DFT results

* monoclinic PuCa₂TlBr₈ (P2/m, No. 10): r2SCAN+U Vzz at the Tl nucleus 4.76 ×10²¹ V/m², Tl quadrupolar asymmetry parameter ηQ 0.79, Vzz at the Ca nucleus -0.92 ×10²¹ V/m², Ca quadrupolar asymmetry parameter ηQ 0.75, magnitude of CQ(Ca) 0.909 MHz, highest nuclear quadrupole resonance frequency of calcium 0.183 MHz
* monoclinic Y₆C₂OSe₃ (C2/m, No. 12): r²SCAN Vzz at the C nucleus -0.18 ×10²¹ V/m², C quadrupolar asymmetry parameter ηQ 0.46, Vzz at the O nucleus 0.83 ×10²¹ V/m², O quadrupolar asymmetry parameter ηQ 0.60, magnitude of CQ(O) 0.515 MHz, highest nuclear quadrupole resonance frequency of oxygen 0.146 MHz
* hexagonal In₃Sc₅La (P-62m, No. 189): r²SCAN Vzz at the La nucleus 13.5 ×10²¹ V/m², La quadrupolar asymmetry parameter ηQ 0.00, magnitude of CQ(La) 67.2 MHz, highest nuclear quadrupole resonance frequency of lanthanum 14.4 MHz
* C32H28Br2CuN4 (P-1): r2SCAN+rVV10 Vzz at the Cu nucleus 3.28 ×10²¹ V/m², Cu quadrupolar asymmetry parameter ηQ 0.53, magnitude of CQ(Cu) 17.4 MHz, highest nuclear quadrupole resonance frequency of copper 9.13 MHz, Vzz at the Br nucleus 29.0 ×10²¹ V/m², Br quadrupolar asymmetry parameter ηQ 0.35
* triclinic C₁₇H₁₄FeO₃ (P-1, No. 2): r2SCAN+rVV10 Vzz at the Fe nucleus -8.00 ×10²¹ V/m², Fe quadrupolar asymmetry parameter ηQ 0.38
* trigonal RhHgRbCl₆ (P312, No. 149): r2SCAN+rVV10 Vzz at the Rb nucleus -3.26 ×10²¹ V/m², Rb quadrupolar asymmetry parameter ηQ 0.00, magnitude of CQ(Rb) 10.5 MHz, highest nuclear quadrupole resonance frequency of rubidium 5.26 MHz, Vzz at the Rh nucleus 0.46 ×10²¹ V/m², Rh quadrupolar asymmetry parameter ηQ 0.00
* MgPd2Ga2 (P4/mbm): r²SCAN Vzz at the Mg nucleus 0.21 ×10²¹ V/m², Mg quadrupolar asymmetry parameter ηQ 0.00, magnitude of CQ(Mg) 1.00 MHz, highest nuclear quadrupole resonance frequency of magnesium 0.301 MHz, Vzz at the Pd nucleus -5.26 ×10²¹ V/m², Pd quadrupolar asymmetry parameter ηQ 0.07
* orthorhombic CrBi₂O₆ (Aea2, No. 41): r²SCAN Vzz at the Bi nucleus 22.8 ×10²¹ V/m², Bi quadrupolar asymmetry parameter ηQ 0.64, magnitude of CQ(Bi) 232 MHz, highest nuclear quadrupole resonance frequency of bismuth 37.4 MHz, Vzz at the Cr nucleus -4.87 ×10²¹ V/m², Cr quadrupolar asymmetry parameter ηQ 0.07